Simulation summary

1. Na2TeCl4I2 (space group I4/m): DD-r2SCANH theoretical bandgap energy 1.9 eV